DFT results

Compound  Symmetry  Case  Method  Remark  Result
calcium difluoride  -  diffusion of Ca-site Zn via Ca vacancies, fluorite-type, doubly negative  RPA+ on HSE06's orbitals  this method missed its lab check  3D migration barrier 1.82 eV
LiTaO3  R3c  Si migration by the interstitial mechanism, rhombohedral, charge +2  HSE06  -  3D migration barrier 3.02 eV
magnesium monoxide  Fm3̄m, no. 225  interstitial As (Asᵢ) diffusion, rock-salt, singly negative  r²SCAN  -  3D migration barrier 1.04 eV
indium sesquioxide  -  interstitial Fe (Feᵢ) diffusion, bixbyite, triply positive, unpaired electrons: 5  HSE06  this method missed its lab check  3D migration barrier 1.11 eV
MoS2  -  Cl migration by the interstitial mechanism, bulk 2H, charge +1  r²SCAN  this method missed its lab check  migration energy within the (0 0 1) plane 0.07 eV
boron monoarsenide  -  interstitial Pd (Pdᵢ) diffusion, zinc-blende, net charge 0  HSE06  this method missed its lab check  3D migration barrier 1.09 eV
ordered Si₀.₅Ge₀.₅  -  interstitial In (Inᵢ) diffusion, ordered zinc-blende, singly positive  r²SCAN  In r2SCAN the search met a form with two or more host atoms on other elements' sites, 1.3 eV under the path's top  3D migration barrier 1.45 eV
AlAs  -  Fe migration by the interstitial mechanism, zinc-blende, charge +1, unpaired electrons: 3  RPA+ on HSE06's orbitals  -  3D migration barrier 0.61 eV
hafnium dioxide  -  interstitial As (Asᵢ) diffusion, monoclinic, singly negative  RPA+ on r2SCAN's orbitals  this method missed its lab check  migration energy within the (1 0 0) plane 1.93 eV
carbon  -  interstitial Sb (Sbᵢ) diffusion, diamond-cubic, singly positive, unpaired electrons: 2  r²SCAN  The final single points moved r2SCAN's barrier by +0.16 eV, so it depends on the k-points, or on which electronic state a run finds; If the spin changes on the way, to 0 unpaired electrons, the barrier in r2SCAN could be as low as 5.20 eV; If the spin changes on the way, to 0 unpaired electrons, the barrier in HSE06 could be as low as 5.27 eV  3D migration barrier 6.29 eV
gallia  -  interstitial S (Sᵢ) diffusion, β-phase, net charge 0  r²SCAN  this method missed its lab check  migration barrier along [0 1 0] 0.44 eV
zirconium(III) nitride  Fm3̄m, no. 225  interstitial O (Oᵢ) diffusion, rock-salt  r²SCAN  -  3D migration barrier 2.37 eV
3R-silver indium oxide  -  Ag vacancy migration, ion charge: 1, path: the easiest  HSE06 on a learned potential's paths  -  diffusion barrier 0.52 eV
Mo₃N₂  R3̄m, no. 166  interstitial N (Nᵢ) diffusion, path: the easiest  r2SCAN on a learned potential's paths  -  diffusion barrier 2.93 eV
trisilicon tetranitride  P6₃/m, no. 176  interstitial O (Oᵢ) diffusion, β-phase, doubly negative  HSE06  -  migration barrier along [0 0 1] 0.57 eV
tungsten(IV) selenide  P6₃/mmc, no. 194  interstitial Zn (Znᵢ) diffusion, bulk 2H, net charge 0  HSE06  -  migration barrier within the (0 0 1) plane 1.10 eV
germanium oxide  -  interstitial C (Cᵢ) diffusion, α-quartz, net charge 0  HSE06  this method missed its lab check  migration barrier along [0 0 1] 2.77 eV
BN  F-43m  C migration by the vacancy mechanism, zinc-blende, on N's site, paired with a vacancy of N, charge 0  HSE06  -  3D migration barrier 7.28 eV; maximum E_saddle among steps that move the dopant 6.79 eV
AlN  -  Mg migration by the interstitial mechanism, wurtzite, charge +2  r²SCAN  this method missed its lab check  migration energy within the (0 0 1) plane 1.88 eV
hafnium(IV) silicate  I4₁/amd, no. 141  interstitial Ru (Ruᵢ) diffusion, zircon-type, doubly positive  HSE06  At the highest saddle the closed shell isn't the lowest electronic state; If the spin changes on the way, to 2 unpaired electrons, the barrier in r2SCAN could be as low as 1.84 eV; If the spin changes on the way, to 2 unpaired electrons, the barrier in HSE06 could be as low as 1.96 eV  migration barrier along [0 0 1] 2.17 eV
GaP  F-43m  Mo migration by the interstitial mechanism, zinc-blende, charge 0  r²SCAN  If the spin changes on the way, to 4 unpaired electrons, the barrier in r2SCAN could be as low as 1.72 eV; If the spin changes on the way, to 4 unpaired electrons, the barrier in HSE06 could be as low as 1.74 eV; If the spin changes on the way, to 2 unpaired electrons, the barrier in r2SCAN in the smaller cell could be as low as 2.10 eV  3D migration barrier 2.35 eV
tin(IV) oxide  P4₂/mnm, no. 136  interstitial He (Heᵢ) diffusion, rutile, net charge 0  r²SCAN  -  migration barrier along [0 0 1] 0.12 eV; upper bound on the 3D migration barrier 1.40 eV
germanium  -  interstitial H (Hᵢ) diffusion, diamond-cubic, singly negative  r²SCAN  -  3D migration barrier 0.60 eV
ordered In₀.₅Ga₀.₅As  -  interstitial C (Cᵢ) diffusion, ordered zinc-blende, net charge 0, unpaired electrons: 2  RPA+ on HSE06's orbitals  The search reached its limit of time before it had tried every likely hop, so a lower path is likelier than usual; In r2SCAN, with 0 unpaired electrons, a form that isn't compact lies up to 0.2 eV below the one that the barrier counts from; In r2SCAN, at the highest saddle, a mostly filled level lies 0.22 eV above the host's conduction edge, so with that method's gap the defect may not hold this charge there; In HSE06 the form with 0 unpaired electrons is 0.08 eV lower, and its own barrier is 0.68 eV; The program warned of gap_may_close  migration energy within the (0 0 1) plane 0.71 eV